At the r²SCAN level, the (0001) face of GdTi<sub>6</sub>Sn<sub>4</sub> in No. 166 (Sn termination above 3 Ti) shows a specific surface energy of 1.4 J/m².
At the r²SCAN level, the (010) face of Ba<sub>2</sub>Cu<sub>2</sub>FeF<sub>12</sub> in No. 2 (a half layer of F termination above a half layer of F, a half layer of Fe, a half layer of F, a half layer of F and F) shows a specific surface energy of 0.6 J/m².
At the r²SCAN level, the (100) face of Mn<sub>2</sub>Co<sub>21</sub>B<sub>6</sub> in No. 225 (a half layer of Mn termination above B) shows a specific surface energy of 2.5 J/m².
At the r²SCAN level, the (10-10) surface of Zr2NiP2 in P63/mmc (ending in P (out of Zr2P) over 2 Zr (out of Zr2P) and Ni2P2) shows a specific surface energy of 1.9 J/m².
According to r²SCAN, the (100) face of ErAuAl in No. 62 (Er termination above Al) has a specific surface energy of 1.5 J/m².
According to r²SCAN, the (100) face of Ba<sub>5</sub>Sr<sub>4</sub> in No. 139 (2 Ba termination above Sr) has a specific surface energy of 0.3 J/m².
At the r²SCAN level, the (0001) face of SrCu<sub>2</sub>Ga in No. 166 (a half layer of Sr termination above Cu) shows a specific surface energy of 0.9 J/m².
According to r²SCAN, the (0001) face of Hf<sub>2</sub>ZrC<sub>3</sub> in No. 164 (a half layer of Zr termination above C) has a specific surface energy of 4.0 J/m².
According to r²SCAN, the (100) face of Ge<sub>3</sub>O<sub>4</sub> in No. 135 (Ge (out of GeO<sub>2</sub>) termination above 2 O (out of GeO<sub>2</sub>) and Ge) has a specific surface energy of 0.3 J/m².
According to r²SCAN, the (100) face of Cr<sub>3</sub>B<sub>2</sub> in No. 127 (a half layer of Cr termination above B) has a specific surface energy of 3.3 J/m².
According to r2SCAN+rVV10, the (100) face of Sr<sub>3</sub>InP<sub>3</sub> in No. 62 (P termination above Sr) has a specific surface energy of 0.6 J/m².
According to r²SCAN, the (10-11) surface of ScS in P63/mmc (ending in half a plane of S over S and Sc) has a specific surface energy of 1.1 J/m².